DFT results

| compound | space group | case | method | volume [Å³ per atom] |
|---|---|---|---|---|
| magnesium titanium nitride (MgTiN2) | R-3m | - | r2SCAN | 9.8 |
| MgNi2Al | P4/mmm | +0.75% uniaxial strain along [110] | mBEEF | 12.6 |
| Co2PdPt5 | I4/mmm | - | PBEsol | 14.0 |
| La-Sc-Ni compound LaScNi2 | Amm2 | - | MACE-MPA-0 (machine-learned potential) | 19.8 |